First-principles data

Ra2HgSn (space group Fm-3m, No. 225) was studied in r2SCAN shifted to the HSE06 gap, where its zero-frequency electronic refractive index equals 5.58, its clamped-ion dielectric permittivity ε(∞) equals 31.1, its real part of the complex refractive index at 589 nm equals 2.48, its direct optical absorption onset E_onset at 1 μm⁻¹ equals 0.80 eV, its calculated absorption onset relative to the band gap equals 0.47 eV and its direct optical absorption onset E_onset at 10 μm⁻¹ equals 0.82 eV. Within r2SCAN+rVV10 shifted to the HSE06 gap, Cs2K2OBr2 (space group I4/mmm) is found to have a zero-frequency electronic refractive index of 1.67, a clamped-ion dielectric permittivity ε(∞) of 2.80, a real part of the complex refractive index at 589 nm of 1.72, an optical anisotropy Δn in the long-wavelength limit of 0.104, a Δn at 589 nm of 0.141 and a direct optical absorption onset E_onset at 1 μm⁻¹ of 2.69 eV. Within r2SCAN shifted to the HSE06 gap+SOC, LaBi2O4I (space group P4/mmm, No. 123) is found to have a zero-frequency electronic refractive index of 2.51, a clamped-ion dielectric permittivity ε(∞) of 6.32, a real part of the complex refractive index at 589 nm of 2.80, an optical anisotropy Δn in the long-wavelength limit of 0.215, a Δn at 589 nm of 0.343 and a direct optical absorption onset E_onset at 1 μm⁻¹ of 1.87 eV. Within r2SCAN+U+rVV10 shifted to the HSE06 gap, FeC4O4·2H2O (space group R-3, No. 148) is found to have a zero-frequency electronic refractive index of 1.72, a clamped-ion dielectric permittivity ε(∞) of 2.96, a real part of the complex refractive index at 589 nm of 1.82, an optical anisotropy Δn in the long-wavelength limit of 0.010, a Δn at 589 nm of 0.020 and a νd of 7.9. Rb4Ce3BiS8 (space group R-3m, No. 166) was studied in r2SCAN+rVV10 shifted to the HSE06 gap, where its zero-frequency electronic refractive index equals 2.07, its clamped-ion dielectric permittivity ε(∞) equals 4.30, its real part of the complex refractive index at 589 nm equals 2.13, its optical anisotropy Δn in the long-wavelength limit equals 0.110, its Δn at 589 nm equals 0.126 and its νd equals 25. (N2H5)2(C2N8) (space group P-1) was studied in r2SCAN+rVV10 shifted to the HSE06 gap, where its zero-frequency electronic refractive index equals 1.70, its clamped-ion dielectric permittivity ε(∞) equals 2.90, its real part of the complex refractive index at 589 nm equals 1.73, its optical anisotropy Δn in the long-wavelength limit equals 0.312, its Δn at 589 nm equals 0.340 and its νd equals 37. Within r2SCAN+rVV10 shifted to the HSE06 gap, InRhI6 (space group C2) is found to have a zero-frequency electronic refractive index of 2.52, a clamped-ion dielectric permittivity ε(∞) of 6.37, a real part of the complex refractive index at 589 nm of 2.91, an optical anisotropy Δn in the long-wavelength limit of 0.088, a Δn at 589 nm of 0.133 and a direct optical absorption onset E_onset at 1 μm⁻¹ of 2.40 eV. Within r2SCAN+rVV10 shifted to the HSE06 gap, Rb3ClF2 (space group Immm, No. 71) is found to have a zero-frequency electronic refractive index of 1.48, a clamped-ion dielectric permittivity ε(∞) of 2.20, a real part of the complex refractive index at 589 nm of 1.49, an optical anisotropy Δn in the long-wavelength limit of 0.005, a Δn at 589 nm of 0.005 and a νd of 64. K2VSeS2 (space group P-1) was studied in r2SCAN+rVV10 shifted to the HSE06 gap, where its zero-frequency electronic refractive index equals 2.18, its clamped-ion dielectric permittivity ε(∞) equals 4.75, its real part of the complex refractive index at 589 nm equals 2.46, its optical anisotropy Δn in the long-wavelength limit equals 0.333, its Δn at 589 nm equals 0.658 and its direct optical absorption onset E_onset at 1 μm⁻¹ equals 2.13 eV. Ca2FeO3Br (space group P4/nmm, No. 129) was studied in r2SCAN+U+rVV10 shifted to the HSE06 gap, where its zero-frequency electronic refractive index equals 1.98, its clamped-ion dielectric permittivity ε(∞) equals 3.91, its real part of the complex refractive index at 589 nm equals 2.03, its optical anisotropy Δn in the long-wavelength limit equals 0.036, its Δn at 589 nm equals 0.048 and its νd equals 24. Within r2SCAN shifted to the HSE06 gap, Rb3SiH7 (space group P4/mbm) is found to have a zero-frequency electronic refractive index of 1.72, a clamped-ion dielectric permittivity ε(∞) of 2.94, a real part of the complex refractive index at 589 nm of 1.76, an optical anisotropy Δn in the long-wavelength limit of 0.018, a Δn at 589 nm of 0.020 and a νd of 25. Within r2SCAN+U+rVV10 shifted to the HSE06 gap, C8H16CoO12 (space group P-1, No. 2) is found to have a zero-frequency electronic refractive index of 1.70, a clamped-ion dielectric permittivity ε(∞) of 2.88, a real part of the complex refractive index at 589 nm of 1.76, an optical anisotropy Δn in the long-wavelength limit of 0.276, a Δn at 589 nm of 0.331 and a νd of 11.